Simulation summary

* MgZn3Se2Te2 in P3m1, -1.2% biaxial strain in the (0001) plane: SevenNet-0 (machine-learned potential) strain energy Es 2.074 meV per atom, direction-averaged in-plane stress σip (positive for tension) -0.988 GPa